LaAsO4 (I41/amd), -1% biaxial strain in the (001) plane | HSEsol | calculated lowest direct band-gap energy E_dir: 6.026 eV
SrCaO2 (R-3m) | HSE06 | me*: 0.52 m₀
CuInSn (F-43m) | PET-MAD-S 1.6 (machine-learned potential) | lowest zone-centre optic mode frequency (negative when imaginary): 116.0 cm⁻¹
Hf₃Zr₂NbN₆ (#156) | PET-OMAD-S (machine-learned potential) (remark: without LO-TO splitting) | highest optical phonon frequency at Γ: 633 cm⁻¹